We ran PBEsol on AlAsO4 (I-4) (-0.8% biaxial strain in the (001) plane) and found that its theoretical E_gap is 4.38 eV.
When TiTa2W3 intermetallic (P2/m) ((100) biaxial strain, ε = +2.4%) is calculated with LAK, the theoretical E_gap is 0.00 eV.
We ran PBE+U on an isolated sheet of ordered Cd0.5Zn0.5Cl2 and found that its ionization potential is 7.79 eV.
When TiRuO4 (P-421m) (+1% biaxial strain in the (100) plane) is calculated with LDA, the density of states N(E) averaged over approximately E_F ± 0.4 eV is 0.541 states/eV per atom, the strain energy is 1.246 meV atom⁻¹ and the mean in-plane stress (negative in compression) is 1.927 GPa.
Measurements on Fe (Im-3m) find an ordered moment of 2.18 μB (for Fe, spin moment, 3d plus 4s, neutron diffraction). We ran TPSS on Fe (Im-3m) (started as bcc) and found that its density of states N(E) averaged over approximately E_F ± 0.2 eV is 0.843 states/eV per atom, its ⟨v_F⟩ is 4.416 10⁵ m/s, its spin polarisation near the Fermi level is 47.91 % and its maximum atom-resolved spin moment is 2.239 μB.
We ran r²SCAN+D3(BJ) on Al2NP (P3m1) (remark: doubtful: it includes the strain energy of another functional's geometry) and found that its formation energy from the elements is -0.82 eV atom⁻¹.
We ran HSE06@PBE on In2GaAl3N6 (indium gallium aluminum nitride) (Cm) ((001) biaxial strain, ε_∥ = -2.25%, ε_⊥ = 0) and found that its theoretical E_gap is 3.08 eV.
We ran HSE06 on NaInOS (Pmm2) and found that its theoretical E_gap is 1.23 eV.
We ran PBEsol on Mg4GeSiO8 (P3m1) (+0.8% uniaxial strain along [0001]) and found that its unit-cell parameter a is 5.957 Å, its cell length c is 4.910 Å, its crystal density is 3.587 g/cm3, its average nearest-neighbor distance is 1.811 Å, its minimum first-shell distance around Ge is 1.734 Å and its maximum first-shell Ge–neighbour separation r_max is 1.791 Å.
We ran r²SCAN on MgRuP2 (R3m) and found that its density of states N(E) averaged over approximately E_F ± 0.2 eV is 0.842 states/eV per atom and its ⟨v_F⟩ is 3.437 10⁵ m/s.
When In3Al2Sb5 (C2) (on the lattice of Ga3Al2Sb5) is calculated with HSE06@PBE, the theoretical E_g (direct) is 1.782 eV.
When AlGaO3 (aluminum gallium oxide) (R3c) is calculated with PBEsol, the lowest optical phonon frequency at Γ (imaginary shown as negative) is 189.1 cm⁻¹, the mean electronic dielectric constant ε_∞ is 3.801, the directionally averaged long-wavelength refractive index is 1.950 and the double refraction (n_e − n_o) is -0.029.
When In2PI (R3m) (P = 0.5 GPa) is calculated with PBE+D3, the theoretical E_gap is 0.78 eV.
We ran PW91 on ordered Ge0.25Si0.75O2 (P321) (ordered P321 structure with 12% unlike-atom pairs) (remark: doubtful: it includes the strain energy of another functional's geometry) and found that its relative energy vs. P3 ordering is -5.225 meV atom⁻¹.
We ran GW (G0W0@PBE) on HfSnO4 (hafnium tin oxide) (Cmmm) and found that its theoretical E_g (direct) is 4.032 eV.
When a sheet of In6GeSSe4 is calculated with LDA (remark: doubtful: it includes the strain energy of another functional's geometry), the formation energy from the elements is -0.27 eV atom⁻¹.